First-principles data

Formula	System	Method	Remark	ΔE$_{el}$ for the reaction [eV]	Reaction free energy ΔG(T = 200 °C, p$_i$ = 1 bar for each gas) [eV]	Reaction free energy ΔG(T = 300 °C, p$_i$ = 1 bar for each gas) [eV]	Reaction free energy ΔG(T = 400 °C, p$_i$ = 1 bar for each gas) [eV]
the reaction Ru(EtCp)2(g) + CH3OH(g) → Ru(s) + 2 EtCpH(g) + HCHO(g)	EtCpH: 1-ethylcyclopentadiene	RPBE//rev-vdW-DF2	this method missed its lab check, putting depositions too far uphill	0.98	-0.11	-0.30	-0.49
reaction MoOCl4(g) + 2 NH3(g) → Mo(s) + N2(g) + 4 HCl(g) + H2O(g)	-	optB88-vdW//rev-vdW-DF2	this method missed its lab check, putting depositions too far uphill	2.70	0.35	-0.05	-0.45
the reaction Rh(hfac)(CO)2(g) + 7/4 O2(g) → Rh(s) + 5/2 CF2O(g) + 1/2 CO2(g) + 4 CO(g) + HF(g)	hfac: hexafluoroacetylacetonate	r²SCAN+rVV10//rev-vdW-DF2	this method missed its lab check, putting depositions too far uphill	-3.16	-7.46	-8.28	-9.10